## ordered NaBr0.25I0.75 (space group No. 221), S_I defect, site fraction 1/12
PBEsol results
net spin moment of the cell: 1 μB
largest spin moment on one atom: 0.603 μB

## BaRhO6I (space group No. 149), H_i^0 defect, simulation box of 27 atoms
LDA results
net spin moment of the cell: 1 μB
largest spin moment on one atom: 0.158 μB

## monoclinic aluminum niobate (space group No. 12), Re_Nb defect, site fraction 1/6
PBEsol results
net spin moment of the cell: 2 μB
largest spin moment on one atom: 0.815 μB

## tetragonal strontium molybdate, Gd_Sr defect, site fraction 1/4
SCAN+rVV10 results
net spin moment of the cell: 8 μB
largest spin moment on one atom: 6.852 μB

## NaH3N2C2O3 (space group No. 11), P_O defect (site 1 of 3), site fraction 1/12
PBEsol results
net spin moment of the cell: 1 μB
largest spin moment on one atom: 0.240 μB

## HfMoO4 (space group I41/amd), neutral Mo-on-Hf antisite, 24-atom cell
LDA results
net spin moment of the cell: 10 μB
largest spin moment on one atom: 1.711 μB

## HMnCl3, In_Mn defect in a sheet, site fraction 1/6
TASK results
remark: not the ground state
net spin moment of the cell: 26 μB
largest spin moment on one atom: 4.636 μB

## Mg3Cd4S6Se (space group No. 8), Au_Cd defect (site 1 of 4), site fraction 1/8
r2SCAN results
net spin moment of the cell: 1 μB
largest spin moment on one atom: 0.276 μB

## La3LuO6 (space group No. 148), N_O defect (site 1 of 2), site fraction 1/24
PBEsol results
net spin moment of the cell: 1 μB
largest spin moment on one atom: 0.666 μB

## Mg2NiO3 (space group No. 164), V_Mg^0 defect, simulation box of 54 atoms
r2SCAN results
net spin moment of the cell: 16 μB
largest spin moment on one atom: 1.654 μB

## ordered In0.75Ga0.25As (space group No. 156), Ge_Ga defect, site fraction 1/4
PBEsol results
remark: doubtful: the moment doesn't fit the electron count, so bands are partly filled on this k-mesh
net spin moment of the cell: 0.660 μB
largest spin moment on one atom: 0.103 μB

## Gd7RuI12 (space group No. 148), Br_I defect (site 2 of 2), x_Br = 4.17%
r2SCAN results
net spin moment of the cell: 104 μB
largest spin moment on one atom: 7.259 μB

## M-type gadolinium tantalate (space group No. 15), Hf_Gd defect, site fraction 1/4
r2SCAN results
net spin moment of the cell: 20 μB
largest spin moment on one atom: 6.916 μB

## Li3H3N2 (space group No. 6), S_N defect (4-fold site), site fraction 1/8
r2SCAN results
remark: doubtful
net spin moment of the cell: 0.969 μB

## Zn4SSeTe2 (space group R3m), Sb substituting for Zn (next to 3 S and 1 Te), 1 in 16
PBEsol+SOC results
remark: doubtful: the moment doesn't fit the electron count, so bands are partly filled on this k-mesh
net spin moment of the cell: 0.853 μB
largest spin moment on one atom: 0.206 μB
largest orbital moment on one atom, in size: 0.004 μB

## zinc-blende boron arsenide, Pd_B defect, site fraction 1/27
r2SCAN+rVV10 results
remark: doubtful
net spin moment of the cell: 0.184 μB
largest spin moment on one atom: 0.032 μB